DFT results

According to RPBE//rev-vdW-DF2, the reaction H2* + F* → HF* + H* on Ru(0001) has a transition-state energy relative to the separately adsorbed reactants of 0.35 eV.

At the r2SCAN level, Sn on W's site in amorphous W2N (mean over sites) (remark: a learned potential made the glass) shows a Sn Bader charge of 0.01 e, a Bader volume of Sn of 17.4 Å³, a magnetic moment of Sn of 0.0 Bohr magnetons and a d_min(Sn–X), X = any neighbouring atom of 2.58 Å.

According to r2SCAN, interstitial chromium in 4H-silicon carbide (in the lowest-lying minimum on its diffusion path) (remark: not checked against measurements) has a V_rel (q = 0) of 7.7 Å³.

At the r²SCAN+rVV10 level, the reaction AsH3(g) → AsH2* + H* (dissociative adsorption; AsH2 goes to the Ga atom and H to the P atom) at the two atoms of one dimer (bare Ga and bare P) on pristine mixed-dimer-terminated GaP(001)-2×4 (surface cell area 2.36 nm²) (remark: this method missed its lab check on barriers) shows an activation energy with respect to the adsorbed reactant of 0.81 eV, an E_TS − E(separated reactants) of 0.25 eV and a ΔE‡_rev of 1.40 eV.

At the optB88-vdW//rev-vdW-DF2 level, the reaction MoO2I2(g) + CH3OH(g) → Mo(s) + HCHO(g) + O2(g) + 2 HI(g) (remark: this method missed its lab check, putting depositions too far uphill) shows a ΔE_rxn (electronic) of 6.79 eV, a Δ_rG at 200 °C, p_i = 1 bar for every gas of 5.22 eV, a Δ_rG at 300 °C, p_i = 1 bar for every gas of 4.97 eV and a Δ_rG at 400 °C, p_i = 1 bar for every gas of 4.71 eV.

According to HSE06-D3(BJ)//r²SCAN+rVV10, the reaction SiH4(g) + Cl* → SiH3* + HCl(g) (exchange with a surface group; the two bonds swap partners) at a surface Ge atom next to Si on chlorine-passivated silicon (001) surface with 2×1 periodicity (surface cell area 2.36 nm²) (remark: not checked against measurements) has an adsorption energy before reaction (negative if bound) of -0.18 eV.

According to transition-state theory on HSE06-D3(BJ)//r²SCAN+rVV10, the reaction O-H* + MoOCl4 → O-MoOCl3* + HCl on a-TiO2 slab with 4.1 surface OH per nm² (1.46 nm² surface unit cell, gas-phase pressure of 10 Pa) (remark: r2SCAN+rVV10 missed its lab check on sticking probabilities; a lower path may exist; one patch of a glass that a learned potential made; with estimated vibrations) has a log₁₀ of the net reaction rate per surface site (s⁻¹) at 150 °C, side reactions ignored of 4.2, a log₁₀ of the net reaction rate per surface site (s⁻¹) at 250 °C, side reactions ignored of 4.1, a log₁₀ of the net reaction rate per surface site (s⁻¹) at 350 °C, side reactions ignored of 4.0 and a log₁₀ of the net reaction rate per surface site (s⁻¹) at 450 °C, side reactions ignored of 3.7.

At the r²SCAN+rVV10 level, the reaction Hf(NMe2)4 → C8H23HfN4* + H* (by C-H scission; Hf(NMe2)4 = tetrakis(dimethylamido)hafnium) at a full inhibitor layer of 3-hexyne (bound by hexyne → C6H9* + ½ H2; 3.4 per nm²), less one molecule per cell, on bare W(110) (1.48 nm² cell) shows a partial charge of the reacting W atom at the transition state from Bader analysis of 0.17 e, a partial charge of the reacting C atom at the transition state from Bader analysis of 0.36 e and a partial charge of the reacting H atom at the transition state from Bader analysis of -0.28 e.

According to PBEsol, LaPd2Ga in Pnma (r2SCAN-relaxed structure, c < b < a) has a mean Fermi velocity v_F of 3.63 ×10⁵ m/s.

According to r²SCAN+rVV10, atomic O adsorbed on hydroxylated rutile SnO2(110), with 4.7 terminal OH and 4.7 bridging OH per nm² (coverage of 0.78 nm⁻²) (remark: at best metastable, as a reacted form is lower in r2SCAN+rVV10; a bond of the surface opens) has a slab deformation energy of 2.24 eV, a ΔE_int of the deformed adsorbate and slab of -3.65 eV, a nonlocal correlation contribution to the adsorption energy (dispersion) of -0.10 eV, a change in zero-point energy upon adsorption of 0.08 eV and a highest normal-mode wavenumber of the adsorbate in the harmonic approximation of 959 cm^-1.

According to LC-ωPBE-D3(BJ)/SMD//B3LYP-D4 with no outer waters, the aqueous conversion of [Fe(C4H4O5)(H2O)4]⁺ (octahedral, sextet, ligand bound by 1 alcohol O and 1 carboxyl O, protonated at carboxyl O) to [Fe(C4H4O5)(H2O)3]⁺ (octahedral, sextet, ligand bound by 1 alcohol O and 2 carboxyl O, protonated at carboxyl O) (balanced by liquid water; ligand, in any protonation state: L-malate) (remark: not checked against measurements) has a standard free energy change ΔG° at 25 °C of 8.3 kJ mol⁻¹.

At the HSE06 + one-dimensional multiphonon theory level, a substitutional tungsten impurity at the hafnium site in ordered Hf0.5Zr0.5O2 in Pc (spin magnetic moments of 1 and 0 μB in charge states -3 and -4, respectively) (remark: the repulsion is overstated; such values missed their lab check badly, and real capture can be far faster) shows a direct multiphonon electron capture cross-section at room temperature, charge state -3 of 3e-22 cm², a direct multiphonon electron capture cross-section at 450 K, charge state -3 of 8.4e-21 cm², a direct multiphonon electron capture coefficient at room temperature for the defect in charge state -3 of 2.6e-15 cm³/s and an activation energy of the electron capture cross-section near 300 K, charge state -3 of 0.24 eV.

At the scalar-relativistic MP2 level, an isolated pair of neutral N and Sr atoms (lowest electronic state found, relative to the separate atoms) (remark: not checked against measurements) shows a potential energy of interaction with the atoms 1.1 Å apart of 25.17 eV, a potential energy of interaction with the atoms 1.2 Å apart of 14.93 eV, a potential energy of interaction with the atoms 1.3 Å apart of 8.781 eV, a potential energy of interaction with the atoms 1.4 Å apart of 4.991 eV, a potential energy of interaction with the atoms 1.5 Å apart of 2.572 eV and a potential energy of interaction with the atoms 1.6 Å apart of 0.989 eV.

At the harmonic transition-state theory on r²SCAN+rVV10//rev-vdW-DF2 level, the elementary step MoO2(NH)* → MoO2* + NH* on the Mo/N termination of β-Mo2N(001) (remark: the same calculation in rev-vdW-DF2 missed its lab check on barriers) shows a log₁₀ of the forward rate constant k_f (s⁻¹) at 200 °C of 2.3, a log₁₀ of the forward rate constant k_f (s⁻¹) at 300 °C of 4.1, a log₁₀ of the forward rate constant k_f (s⁻¹) at 400 °C of 5.4 and a log10 of the reverse rate constant in s⁻¹ at 300 °C, per site at unit coverages of 1.3.

According to harmonic transition-state theory on RPBE//rev-vdW-DF2, CH3OH(a) → CH2OH(a) + H(a) on the Al-terminated (110) face of Al3Ti (remark: a lower minimum than the products' lies just after the saddle) has a log10 of the reverse rate constant in s⁻¹ at 300 °C, per site at unit coverages of 2.2.

At the PBE0-D3(BJ) level, the gas-phase reaction Sc2(N(CH3)2)6 → 2 Sc(N(CH3)2)3 (remark: not checked against measurements) shows a dissociation enthalpy (T = 298 K) of 248.7 kJ mol⁻¹ and a molar reaction entropy at 298 K, 1 bar of 194 J/(mol K).

According to transition-state theory with Eckart tunneling on PBE0-D3(BJ)//ωB97X-D3(BJ), the gas-phase reaction MoO2Br2 + Si(OCH3)(OSiH3)3 → MoO2(OSi(OSiH3)3)Br + CH3Br (second reactant: a molecular model of a methoxy group; surface modeled: silica) (remark: not checked against measurements) has a log10 k_HPL at 100 °C (k in cm³/molecule/s) of -44.5, a log10 k_HPL at 200 °C (k in cm³/molecule/s) of -38.8, a log10 k_HPL at 300 °C (k in cm³/molecule/s) of -34.9 and a log10 k_HPL at 400 °C (k in cm³/molecule/s) of -32.2.

According to HSE06 on r²SCAN geometries, an In atom (bonded to 6 O; 3.59 Å from the defect) at an O vacancy holding one H (charge +1; as H on metal; the missing O was bonded to 2 In and 1 Ga; nearest metals Ga at 2.0 Å, In at 2.4 Å, In at 2.7 Å, In at 3.1 Å and In at 3.3 Å) in amorphous 10:1:1 indium-gallium-zinc oxide (remark: such values missed their lab check, which had only other elements; a learned potential made the glass) has a ¹¹⁵In quadrupolar coupling constant C_Q of -211 MHz.

According to optB88-vdW//r²SCAN+rVV10, ethanethiol adsorbed on a-HfO2 slab with 6.7 surface OH per nm² (1.19 nm² surface unit cell) (remark: not checked against measurements; one patch of a glass that a learned potential made) has a molecular ΔE_ads (negative for binding) of -0.98 eV.

At the LDA level, monoclinic (P21/c) Hf0.5Zr0.5O2 with Y on 6.25% of the cation sites and compensating vacancies on 1.56% of the O sites (clamped to the polar phase's (111) plane at +3% biaxial strain, in its own lowest orientation, one quasi-random Hf15Zr15Y2O63 cell) (remark: not checked against measurements) shows a shortest axis of the pseudocubic unit cell of 4.956 Å, an intermediate axis length of the pseudocubic unit cell of 5.108 Å and a longest edge of the pseudocubic cell of 5.308 Å.

At the r2SCAN level, an O atom (neighbours Ga at 1.80 Å (which has 3 O), Zn at 1.93 Å (4 O), Zn at 1.95 Å (4 O); 2.88 Å from the defect) at an O vacancy holding two H (charge 0; as two H on metals; the missing O was bonded to 2 Ga and 1 Zn; nearest metals Ga at 1.7 Å, Ga at 1.9 Å, Zn at 3.4 Å, In at 3.9 Å and Ga at 4.1 Å) in reduced-density amorphous InGaZnO4 (ρ = 5.24 g cm⁻³) (remark: not checked against measurements; a learned potential made the glass; with the core hole its sign may differ) shows an initial-state O 1s core-level binding energy shift relative to the O average in the defect-free film of -0.51 eV and an initial-state O 1s core-level shift (CLS) from the same atom's binding energy in the pristine structure of 0.43 eV.

According to r²SCAN+rVV10, B-doped rocksalt Al0.75Sc0.25N with 2.08% of the cation sites substituted (zero stress, one Al35Sc12BN48 special quasirandom structure (SQS)) (remark: this method missed its lab check) has a relative energy (wurtzite phase = 0) of 165.9 meV per formula unit.

At the harmonic transition-state theory on r²SCAN+rVV10//rev-vdW-DF2 level, the reaction IrO(MeCp)* → IrO* + (MeCp)* on Ir(111) (remark: the same calculation in rev-vdW-DF2 missed its lab check on barriers; the path may rise further; only an estimate, as no saddle converged) shows a log₁₀ of the forward rate constant k_f (s⁻¹) at 200 °C of 2.6, a log₁₀ of the forward rate constant k_f (s⁻¹) at 300 °C of 4.7, a log₁₀ of the forward rate constant k_f (s⁻¹) at 400 °C of 6.1 and a log10 of the reverse rate constant in s⁻¹ at 300 °C, per site at unit coverages of -1.1.

At the HSE06 level, Al+Ta co-substituted Hf0.5Zr0.5O2 with the tetragonal P42/nmc structure (cation-site fractions: 6.25% Al, 6.25% Ta) (zero stress, one Hf14Zr14Al2Ta2O64 special quasirandom structure (SQS)) (remark: not checked against measurements; the tetragonal cell is distorted, and is tetragonal only on average) shows a shortest axis of the pseudocubic unit cell of 5.056 Å, an intermediate axis length of the pseudocubic unit cell of 5.091 Å and a longest edge of the pseudocubic cell of 5.253 Å.

According to r2SCAN, an O atom (bonded to 2 Ga and 1 Zn at 1.82 to 1.99 Å) in amorphous 1:2:1 indium-gallium-zinc oxide (non-defective cell, melt-quench realization 4) (remark: such values missed their lab check; a learned potential made the glass) has a ¹⁷O QCC (C_Q) of 4.68 MHz and a η_Q of 0.46.

At the optB88-vdW//rev-vdW-DF2 level, CHCHCHCHCHCHCHCH* → CHCHCHCHCHCHCCH* + H* on Cu(111) (remark: not checked against measurements) shows an energy change of the surface reaction, each species adsorbed on its own of 0.61 eV.

At the LC-ωPBE-D3(BJ)/SMD//B3LYP-D4 level, the cleavage of the Ge–Si bond by HF in water for the GeH(OH)2-SiH3 cluster model of SiGe (3 additional explicit H₂O, etchant at 1 mol L⁻¹, associative reaction path) (remark: this method missed its lab check; the change with temperature is unreliable; ωB97M-V's barriers for Ge and SiGe are far above those from measured etch rates) shows a log10 of the Eyring rate constant per bond (s⁻¹) at 80 °C and 1 M etchant of -13.6.

At the one-shot HSE06 on r²SCAN+rVV10 orbitals and geometries level, a free-standing (001) film of 6 cation layers cut from polar orthorhombic (Pca21) HfO2 (polar axis c, 1×2 cell, with 2 × (OH⁻ added on the positive face and H⁺ added on the negative face), doped with 2 Al for Hf and 1 O vacancy per 52 Å² cell, dopants in the outermost cation layer at the polarization's negative face) (remark: not checked against measurements) shows a solution energy relative to corundum and monoclinic HfO2 of -0.084 eV per Al.

At the transition-state theory on optB88-vdW//r²SCAN+rVV10 level, Mo(CO)6 adsorbed on a full inhibitor layer of hexafluoroacetylacetone (enol) (bound by Hhfac + NH2* → C5HO2F6* + NH3; 1.7 per nm²), less one molecule per cell, on a-Si3N4 surface bearing 4.3 NH2 groups and 4.3 NH groups per nm² (1.16 nm² surface unit cell, gas-phase pressure of 10 Pa) (remark: not checked against measurements; one patch of a glass that a learned potential made; the slab has a lower form; with estimated vibrations) shows a log10 of the equilibrium site occupancy (fraction of sites) by the intact molecule at 250 °C, neglecting reactions of -4.8.

According to transition-state theory on ωB97M-V//r²SCAN+rVV10, the reaction Si3H8(g) + H* → SiH3* + Si2H6(g) (exchange with a surface group; the molecule's Si atom gives one of its own H atoms to the leaving group, and takes the surface's) at a surface Si atom on hydrogen-covered silicon (001)-2×1 surface with its in-plane lattice parameter changed by −3.0% (surface cell area 2.22 nm²) (remark: not checked against measurements; a higher saddle may lie on the way; a lower path may exist) has a log10 of the gas-surface reaction rate in s⁻¹ per free site at a reactant gas pressure of 1 Torr and 400 °C of -9.8, a log10 of the gas-surface reaction rate in s⁻¹ per free site at a reactant gas pressure of 1 Torr and 600 °C of -7.1, a log10 of the gas-surface reaction rate in s⁻¹ per free site at a reactant gas pressure of 1 Torr and 800 °C of -5.4, a log10 of the gas-surface reaction rate in s⁻¹ per free site at a reactant gas pressure of 1 Torr and 1000 °C of -4.2, a log k (base 10, s⁻¹) referenced to the adsorbed state, T = 400 °C of -1.7 and a log k (base 10, s⁻¹) referenced to the adsorbed state, T = 600 °C of 1.7.

At the optB88-vdW//rev-vdW-DF2 level, dissociation of adsorbed SiHF3 into adsorbed SiHF2 and an adsorbed F atom on Si-terminated IrSi(011) (axes b < a < c) (remark: not checked against measurements) shows an energy change of the surface reaction, each species adsorbed on its own of -1.29 eV.

According to PBEsol, wurtzite ZnO with Mg on 50% of the cation sites (stress-free, one quasi-random Zn24Mg24O48 cell) (remark: not checked against measurements) has a longitudinal acoustic velocity along c (open circuit) of 6.91 km/s.